Calculated properties

Task: estimate the RPBE//rev-vdW-DF2 result for H₂* + Cl* → HCl* + H* over Mo(321) at an Cl precoverage of 7.2 per nm² (A = 1.11 nm²) (remark: not checked against measurements).
Answer: reaction energy (each species adsorbed separately) 0.87 eV

Q: What does RPBE//rev-vdW-DF2 give for the elementary step AlI* → Al* + I* on the mixed Al/Rh-terminated RhAl(110) surface bearing 8.9 pre-adsorbed O per nm² (A = 1.01 nm²) (remark: this method puts whole depositions too far uphill; the surface itself rearranges; may include a further rebuilding of the surface)?
A: The reaction energy (each species adsorbed separately) is 0.39 eV.

Task: estimate the HSE06-D3(BJ)//r2SCAN+rVV10 result for the reaction Bi (second layer) + Si (top layer) → Bi (top layer) + Si (second layer) (direct exchange between the top two layers; the two bonded atoms swap places directly, with no adatom or vacancy to help) on clean strained Si(001)-(2×1), ε∥ = +1.5% (surface supercell of 2.44 nm²) (remark: not checked against measurements; a bare dimer is flat rather than buckled in some state; its electronic state is in doubt; on this stretched face a flat dimer may be lower).
Answer: reaction energy -1.36 eV and reaction energy (to the product, at the best site found) -1.45 eV

Q: What does r2SCAN+rVV10 give for the reaction NMe2* → NMe* + CH3* (ligand's decomposition on a metal; following HNMe2 → NMe2* + H) on uncovered Rh(111) surface (surface supercell of 0.99 nm²) (remark: not checked against measurements; r2SCAN+rVV10's magnetism here may be an artefact)?
A: The reaction energy is -0.15 eV and the reaction energy (to the product, at the best site found) is -0.41 eV.

Q: What does rev-vdW-DF2 give for the reaction OH* → H* + O* on Si-terminated tetragonal MoSi2(112) precovered with 7.3 O per nm² (1.24 nm² cell) (remark: not checked against measurements; the surface itself rearranges; the layer rearranges into a lower form than its reference; the layer has a lower arrangement that the search missed; may include a further rebuilding of the surface; the products may have a lower form, or attract)?
A: The reaction energy (each species adsorbed separately) is -0.55 eV.

Q: What does HSE06-D3(BJ)//r2SCAN+rVV10 give for the etch step ClF3(g) → Cl (on 1 P) + F (on 1 Ga and 1 P) + 2 F (each on 1 Ga), with the surface's Ga-P parted (ClF3 breaking its Cl-F bond) on bare GaP(110) (1.25 nm² cell) (remark: not checked against measurements)?
A: The reaction energy (from the separated reactants to the product) is -8.10 eV.

Q: What does rev-vdW-DF2 give for the reaction CO2* → CO* + O* on Ru/Si-terminated CsCl-type RuSi(110) precovered with 6.2 CO per nm² (A = 0.97 nm²) (remark: not checked against measurements)?
A: The reaction energy (each species adsorbed separately) is -0.79 eV.

Task: estimate the optB88-vdW//rev-vdW-DF2 result for the reaction AlH(acac)* → Al(acac)* + H* on Al-terminated NiAl(100) (acac: acetylacetonate) (remark: this method puts whole depositions too far uphill).
Answer: reaction energy (each species adsorbed separately) 0.29 eV

Task: estimate the optB88-vdW//rev-vdW-DF2 result for the elementary step N₂H₄* ⟶ NH₂NH* + H* on a Ru(101̄5) surface precovered with 4-isopropyltoluene at 0.6 nm⁻² (1.69 nm² cell, cymene: p-cymene) (remark: not checked against measurements; the search may have missed a lower arrangement of the layer).
Answer: reaction energy (each species adsorbed separately) -0.39 eV

Task: estimate the r2SCAN+rVV10//rev-vdW-DF2 result for the reaction AlH(N(CH3)2)* → AlH* + N(CH3)2* on Al/Cu-terminated θ-CuAl2(101) (remark: this method puts whole depositions too far uphill).
Answer: reaction energy (each species adsorbed separately) 0.12 eV

Q: What does ωB97M-V//r2SCAN+rVV10 give for the reaction O-GeCl3* + Sb(SiMe3)3 → O-GeCl2(Sb(SiMe3)2)* + SiMe3Cl (ligand swap with a co-reactant; following O-H* + GeCl4 → O-GeCl3* + HCl; the grafted Ge is bonded to one O of the surface) on α-cristobalite SiO2(101) with 4.9 single silanols per nm² (1.63 nm² cell) (remark: not checked against measurements)?
A: The reaction energy (from the separated reactants to the separated products) is -1.38 eV, the reaction energy (from the separated reactants to the separated products, at the best site found) is -1.67 eV, the reaction energy (from the separated reactants to the adsorbed products, before desorption) is -2.08 eV and the desorption energy of the gaseous product is 0.70 eV.

Task: estimate the RPBE//rev-vdW-DF2 result for the reaction HfCp(NH)Cl3* → Hf(HCl)CpNCl2* on Hf/N-terminated HfN(100) (remark: this method puts whole depositions too far uphill; an adsorbate's ring lies on the surface, and has nearly left its metal).
Answer: reaction energy (each species adsorbed separately) 3.13 eV

Task: estimate the RPBE//r2SCAN+rVV10 result for the reaction Cl* + SiH3* → SiH3Cl (ligand's removal by a reducing agent's fragment; following SiH3Cl → SiH3* + Cl*; the grafted Si is bonded to three Co of the surface) on uncovered Co(0001) surface (surface supercell of 0.84 nm²) (remark: not checked against measurements).
Answer: reaction energy (to the separated products) 1.20 eV

Q: What does rev-vdW-DF2 give for the SiHCl₃* → SiHCl₂* + Cl* step on Mo₃Si(110) with Si termination and 8.9 Cl per nm² preadsorbed (A = 1.35 nm²) (remark: not checked against measurements; the layer rearranges into a higher form than its reference, and a lower one may exist)?
A: The reaction energy (each species adsorbed separately) is 1.99 eV.

Q: What does RPBE//rev-vdW-DF2 give for cyclo[CH₂CH₂CH₂CH₂CH₂CH₂]* splitting into cyclo[CH₂CH₂CH₂CH₂CH₂CH]* and H* on Si-terminated C49-TiSi₂ (021) (lattice axes a < c < b) (remark: not checked against measurements)?
A: The reaction energy (each species adsorbed separately) is 0.15 eV.

Task: estimate the RPBE//rev-vdW-DF2 result for the reaction SiI3N(C(CH3)(NCH(CH3)2))(CH(CH3)2)* → SiI2N(C(CH3)(NCH(CH3)2))(CH(CH3)2)* + I* on Co/Si-terminated CoSi2(110) (remark: not checked against measurements; a lower, chelated state may have been missed).
Answer: reaction energy (each species adsorbed separately) -1.18 eV

Q: What does optB88-vdW//rev-vdW-DF2 give for the reaction CNH2* → NH2* + C* on Sc/Si-terminated ScSi(010) (axes c < a < b) (remark: not checked against measurements)?
A: The reaction energy (each species adsorbed separately) is -0.94 eV.

Task: estimate the rev-vdW-DF2 result for the reaction Zr(CH3)CpCl2* + H* → ZrCpCl2* + CH4* on Al-terminated D023-ZrAl3(110) (remark: this method puts whole depositions too far uphill).
Answer: reaction energy (each species adsorbed separately) -0.61 eV

Task: estimate the r2SCAN+rVV10//rev-vdW-DF2 result for the surface reaction AlH(CH₃)₂F* + RuF₄* ⟶ Al(CH₃)₂F* + RuHF₄* on the Al/Ru-terminated RuAl(110) slab (remark: this method puts whole depositions too far uphill; the energy of spin polarization is rev-vdW-DF2's; the slab's lower magnetic state isn't used).
Answer: reaction energy (each species adsorbed separately) 0.08 eV

Task: estimate the optB88-vdW//rev-vdW-DF2 result for the surface reaction CH₃OH* + F* ⟶ CH₃O* + HF* on the Ir(100) slab (remark: not checked against measurements).
Answer: reaction energy (each species adsorbed separately) 0.02 eV

Q: What does optB88-vdW//rev-vdW-DF2 give for *SiH₃CH₃ → *SiH₂CH₃ + *H on the Si/Ti-terminated Ti₅Si₃(0001) facet (remark: not checked against measurements; the program warned about an electronic state)?
A: The reaction energy (each species adsorbed separately) is -1.03 eV.

Q: What does r2SCAN+rVV10 give for the reaction Ta-N + H2S → Ta-SH + H-N of one molecule with one Ta-N bond in a-Ta₃N₅ (avg. over 2 typical bond sites) (remark: this method missed its lab check on reaction energies; a learned potential made the glass; the search is unsure in glasses with a metal; many such bonds gave no path; at some sites the attacked bond doesn't fully break; at some sites it includes a lasting rearrangement of the glass)?
A: The reaction energy (from the free gas and the empty glass, negative if favourable) is 0.67 eV.

Task: estimate the PBE0-D3(BJ) on r2SCAN+rVV10 geometries result for the reaction In-O + H2 → In-H + H-O of one molecule with one In-O bond in a-In₂O₃ (reaction at one typical 2.23 Å bond, where the attacked In has 6 O ligands and the departing O binds 4 In at 101°, 103° and 114° to that bond) (remark: the same calculation in r2SCAN+rVV10 missed its lab check on reaction energies; a learned potential made the glass; other bonds change too; the search is unsure in glasses with a metal; reducing the cations instead may be far more favourable).
Answer: reaction energy (from the free gas and the empty glass, negative if favourable) 0.81 eV

Q: What does rev-vdW-DF2 give for the reaction SiH2I2* → SiH2I* + I* on Co/Si-terminated CoSi(100) precovered with 3.4 CO per nm² (1.17 nm² cell) (remark: not checked against measurements; an adsorbed state may be short-lived)?
A: The reaction energy (each species adsorbed separately) is -0.77 eV.

Q: What does r2SCAN+rVV10//rev-vdW-DF2 give for the elementary step Si₂H₆* → SiH₃SiH₂* + H* on the Si termination of NiSi₂(111) at 15.6 nm⁻² Ni precoverage (A = 1.15 nm²) (remark: not checked against measurements; the surface itself rearranges; an adsorbate has partly split)?
A: The reaction energy (each species adsorbed separately) is 0.31 eV.

Task: estimate the RPBE//rev-vdW-DF2 result for the reaction Ta(NH)I4* + H* → Ta(NH)I3* + HI* on N-terminated ε-TaN(10-11) (remark: this method puts whole depositions too far uphill; a pose with a barely broken bond is lower).
Answer: reaction energy (each species adsorbed separately) 1.80 eV

Q: What does rev-vdW-DF2//r2SCAN+rVV10 give for the reaction GeCl3* + H* → GeCl2* + HCl(g) (elimination from an adsorbed fragment; the group's Cl leaves with the other site's H) at neighbouring atoms of two dimers in one row (Ge-GeCl3 and Ge-H) on otherwise passivated Si(001)-(2×1):H surface (simulation cell of area 2.36 nm²) (remark: not checked against measurements)?
A: The reaction energy (to the separated products, at the best site found) is 1.22 eV.

Q: What does RPBE//rev-vdW-DF2 give for the elementary step CH₃CH₂CH₂* + * → CH₃CH₂CH* + H* on Ni₂Al₃(101̄1) with Al termination (remark: not checked against measurements)?
A: The reaction energy (each species adsorbed separately) is 0.02 eV.

Q: What does rev-vdW-DF2 on r2SCAN+rVV10 geometries give for the reaction La-O + H2O → La-OH + H-O of one molecule with one La-O bond in amorphous La2Hf2O7 (at one 2.5 Å bond picked for a low product, with the attacked La bonded to 7 O, and the leaving O to 2 Hf and 1 La at angles of 105° and 108° to the bond) (remark: the same calculation in r2SCAN+rVV10 missed its lab check on reaction energies; a learned potential made the glass; other bonds change too; the search is unsure in glasses with a metal; the attacked bond doesn't fully break; the energy may include a settling of the glass)?
A: The reaction energy (from the free gas and the empty glass, negative if favourable) is -1.55 eV.

Task: estimate the RPBE//rev-vdW-DF2 result for the reaction cyclo[CH(Si)CHCHCHCH]* → (Cp)* + Si* on Ni/Si-terminated NiSi(010) (axes b < a < c) (remark: not checked against measurements).
Answer: reaction energy (each species adsorbed separately) -0.43 eV

Task: estimate the r2SCAN+rVV10//rev-vdW-DF2 result for adsorbed CH₃NH₂ → adsorbed CH₃NH + adsorbed H on η2-CuAl(001) with Al/Cu termination, lattice axes labelled so that b < c < a (remark: not checked against measurements).
Answer: reaction energy (each species adsorbed separately) -0.06 eV

Task: estimate the r2SCAN+rVV10//rev-vdW-DF2 result for the reaction Al(CH3)3* → Al(CH3)2* + CH3* on Al-terminated Al3Ti(110) precovered with 15.0 F per nm² (1.4 nm² cell) (remark: this method puts whole depositions too far uphill; the surface itself rearranges; the layer rearranges into a lower form than its reference; the layer has a lower arrangement that the search missed; may include a further rebuilding of the surface).
Answer: reaction energy (each species adsorbed separately) -1.64 eV